| Crystal | Symmetry | Case | Theory | Result |
|---|---|---|---|---|
| MoReS4 | Pmma, no. 51 | uniaxial strain ∥ [010]: +3% | PBE+D3(BJ) | atomic volume 17.3 A^3/atom |
| MgY4ScOs2 | R-3m, no. 166 | - | SCAN | D(E) averaged from about 0.2 eV below to about 0.2 eV above E_F 0.680 states/eV per atom |